First-principles data

DFT-PBEsol gives Ba4ClF7 (space group Pm) (remark: without LO-TO splitting) a highest optical phonon frequency at Γ of 334 1/cm. PET-OMAD-S (machine-learned potential) gives Ir2Si (space group #225) (remark: without LO-TO splitting) a highest optical phonon frequency at Γ of 383 1/cm. DFT-r2SCAN gives Hf2TiSiO8 (space group #35) (remark: without LO-TO splitting) a highest optical phonon frequency at Γ of 843 1/cm. DFT-PBEsol gives SrMgPt2Ga4 (space group #38) (remark: without LO-TO splitting) a highest optical phonon frequency at Γ of 215 1/cm. DFT-r2SCAN predicts that chalcopyrite MgSnP2 (remark: without LO-TO splitting) has a highest optical phonon frequency at Γ of 365 1/cm. DFT-PBEsol predicts that Ca2ZnNAs (space group #11) (remark: without LO-TO splitting) has a highest optical phonon frequency at Γ of 625 1/cm. DFT-r2SCAN predicts that Ga2Al4N5P (space group #156) (+0.75% biaxial strain parallel to (11-20)) (remark: without LO-TO splitting) has a highest optical phonon frequency at Γ of 800 1/cm. DFT-HSE06 predicts that ordered Ba0.8Sr0.2Te (space group #166) (uniaxial strain ε = +1.2% along [0001]) (remark: without LO-TO splitting) has a highest optical phonon frequency at Γ of 144 1/cm. DFT-r2SCAN gives K2PdS2 (space group #71) (remark: without LO-TO splitting) a highest optical phonon frequency at Γ of 321 1/cm. PBE0-1/3 gives ordered MgS0.8Te0.2 (space group #119) (remark: without LO-TO splitting) a highest optical phonon frequency at Γ of 395 1/cm. DFT-HSE06 predicts that NaAlS2 (space group #15) (remark: without LO-TO splitting) has a highest optical phonon frequency at Γ of 517 1/cm. DFT-r2SCAN predicts that ZrZnGa2 (space group P4/mmm) (at 1.5 GPa) (remark: without LO-TO splitting) has a highest optical phonon frequency at Γ of 248 1/cm. PET-OMat-S (machine-learned potential) gives KCoS2 (space group #160) (remark: without LO-TO splitting) a highest optical phonon frequency at Γ of 328 1/cm. DFT-HSE06 predicts that RbAcS2 (space group P63/mmc) (remark: without LO-TO splitting) has a highest optical phonon frequency at Γ of 253 1/cm. DFT-PBEsol gives rock-salt MgSe (uniaxial strain ε = +2.4% along [001]) (remark: without LO-TO splitting) a highest optical phonon frequency at Γ of 201 1/cm. DFT-r2SCAN gives ZrSnO4 (space group #7) (remark: without LO-TO splitting) a highest optical phonon frequency at Γ of 758 1/cm. DFT-r2SCAN predicts that BaMgBiF (space group #129) (remark: without LO-TO splitting) has a highest optical phonon frequency at Γ of 271 1/cm. DFT-HSE06 predicts that HfTiZnGa (space group #119) (remark: without LO-TO splitting) has a highest optical phonon frequency at Γ of 243 1/cm. DFT-PBEsol gives ordered W0.5Mo2.5Al (space group #115) (remark: without LO-TO splitting) a highest optical phonon frequency at Γ of 355 1/cm. HISS gives L21 MnCo2Al (remark: doubtful; without LO-TO splitting) a highest optical phonon frequency at Γ of 286 1/cm. DFT-PBEsol gives WZr3Si3Ge (space group #6) (remark: without LO-TO splitting) a highest optical phonon frequency at Γ of 431 1/cm. DFT-r2SCAN predicts that CuNiSn4 (space group #166) (remark: without LO-TO splitting) has a highest optical phonon frequency at Γ of 159 1/cm. PET-MAD-S 1.6 (machine-learned potential) gives CaAg2Se2 (space group P-3m1) (remark: without LO-TO splitting) a highest optical phonon frequency at Γ of 190 1/cm. DFT-r2SCAN gives Mg2Cd3SSe4 (space group R3m) (-0.75% biaxial strain in the (0001) plane) (remark: without LO-TO splitting) a highest optical phonon frequency at Γ of 333 1/cm.